First-principles data

Within PBEsol on HSE06 geometries, B on Si's site next to Sc on Si's site in 4H-SiC (P63mc) (4H polytype, charge -1, spin 1/2, on the hexagonal site of Si and the quasi-cubic site of Si, about Cs symmetry, nucleus: C with 1 B at 1.82 Å, 3 Si at 1.92 to 1.93 Å and 1 Sc at 2.81 Å, 2.97 Å from the atom with the most spin) is found to have an isotropic ¹³C hyperfine coupling constant of 20.2 MHz, a ¹³C anisotropic hyperfine parameter b (A∥ = a + 2b) of 6.02 MHz and a spin-up minus spin-down electron count in the atom's Voronoi cell of 0.059 electrons.